Q: What does GGA-PBEsol give for the V₅Pd₇ (100) surface (space group C2/m) (12.2-Å-thick slab)?
A: The γ_surf is 2.45 J/m^2.

Q: What does HSE give for the CaMgSb (100) surface (space group I4/mmm) (4.4-Å-thick slab) (remark: doubtful: it includes the strain energy of another functional's geometry)?
A: The γ_surf is 0.72 J/m^2.

Q: What does r²SCAN give for the SrCa₂Mg₂Ga₂ (112̄0) surface (space group R3̄m) (7.3-Å-thick slab)?
A: The γ_surf is 0.77 J/m^2.

Q: What does Tersoff (force field) give for the Si₄C (101) surface (space group I4₁/amd) (10.4-Å-thick slab)?
A: The γ_surf is 1.29 J/m^2.

Q: What does BEEF-vdW give for the (101) surface of MnAu4Ag (space group P4/mmm) (12.5 Å film) (remark: not the ground state; doubtful: it includes the strain energy of another functional's geometry)?
A: The γ_surf is 1.03 J/m^2.

Q: What does optPBE-vdW give for the (110) surface of PtNi5 (space group P4/mmm) (3.6 Å film) (remark: doubtful: it includes the strain energy of another functional's geometry)?
A: The γ_surf is 2.13 J/m^2.

Q: What does GGA-PBEsol give for the Li₆UO₆ (101̄1) surface (space group R3̄m) (5.2-Å-thick slab)?
A: The γ_surf is 0.48 J/m^2.

Task: estimate the vdW-DF-cx result for the (100) surface of CaInO2Cl (space group C2/m) (21.6 Å film) (remark: doubtful: it includes the strain energy of another functional's geometry).
Answer: γ_surf 0.87 J/m^2

Q: What does LDA give for the BaSrAgBi (110) surface (space group F4̄3m) (5.7-Å-thick slab) (remark: doubtful: it includes the strain energy of another functional's geometry)?
A: The γ_surf is 0.66 J/m^2.

Task: estimate the r²SCAN result for the (11-20) surface of BaCu2In (space group R-3m) (4.5 Å film).
Answer: γ_surf 0.77 J/m^2

Task: estimate the MACE-MPA-0 (machine-learned potential) result for the (100) surface of Y4BiTe3 (space group I4/mmm) (6.1 Å film).
Answer: γ_surf 0.28 J/m^2

Q: What does r²SCAN+D3(BJ)+SOC give for the (001) surface of Ta5Ru6Cu (space group Immm) (19.7 Å film) (remark: doubtful: it includes the strain energy of another functional's geometry)?
A: The γ_surf is 3.07 J/m^2.